DFT-LDA predicts that InBN2 (P-4m2, no. 115) has a θD from elastic constants of 668.1 K. PET-MAD-S 1.6 (machine-learned potential) gives PtCsFrH2 (Cmcm, no. 63) (remark: doubtful: it relaxed to a cell whose proportions differ from the given one's by over 8%) a θD from elastic constants of 103.5 K. rigid-ion Morse (force field) predicts that Al4SrBaO8 (P1, no. 1) has a θD from elastic constants of 414.9 K. PBEsol+D3(BJ) predicts that HgMg3S4 (Cmmm, no. 65) has a θD from elastic constants of 393.4 K. DFT (PBEsol) predicts that LiK2F3 (C2/c, no. 15) has a θD from elastic constants of 355.9 K. PET-OMat-S (machine-learned potential) gives Sc4Ti2MgZnN2 (I4/mmm) a θD from elastic constants of 563.6 K. DFT (PBEsol) gives Ta3Mg (P4/mmm) a θD from elastic constants of 286.7 K. r2SCAN meta-GGA predicts that monoclinic NiP2 (C2/c) has a θD from elastic constants of 553.2 K. PET-MAD-S 1.6 (machine-learned potential) predicts that Ca2Al3SnGe4 (Cm) has a θD from elastic constants of 298.2 K. PET-OMat-S (machine-learned potential) gives Na2Rb3I5 (Immm, no. 71) a θD from elastic constants of 109.2 K. DFT (PBEsol) gives Pb2TlRbCl6 (R3, no. 146) a θD from elastic constants of 115.8 K. HSE06 hybrid DFT gives Ta3HfC4 (Cmmm, no. 65) a θD from elastic constants of 603.0 K. DFT (PBEsol) gives CsPbSb (R3m) a θD from elastic constants of 122.4 K. HSE06 hybrid DFT predicts that WMo3O8 (Pm-3m, no. 221) has a θD from elastic constants of 709.8 K. DFT (PBEsol) gives CaSrBr2 (R-3m, no. 166) a θD from elastic constants of 127.8 K. HSE06 hybrid DFT predicts that SnZnSe (P3m1, no. 156) has a θD from elastic constants of 221.9 K. WC gives LiKSe (P-6m2, no. 187) a θD from elastic constants of 268.7 K. HSE06 hybrid DFT predicts that Ni2ZrMg (P4/mmm, no. 123) has a θD from elastic constants of 356.3 K. DFT (PBEsol) predicts that Cs2RbInI4 (P2/m) has a θD from elastic constants of 101.2 K. DFT (PBEsol) predicts that RhCuTe4 (P2/m) has a θD from elastic constants of 214.3 K. DFT (PBEsol) predicts that Nb2Ta2AsSb3 (Pmm2, no. 25) has a θD from elastic constants of 314.9 K. SevenNet-l3i5 (machine-learned potential) predicts that FeGaLa6O2 (Fm-3m, no. 225) (remark: not the ground state) has a θD from elastic constants of 184.8 K. PET-OMat-S (machine-learned potential) gives AlGa3As2Sb2 (Pmm2, no. 25) a θD from elastic constants of 286.6 K. DFT (PBEsol) gives GaNbN2 (P3m1, no. 156) a θD from elastic constants of 445.6 K.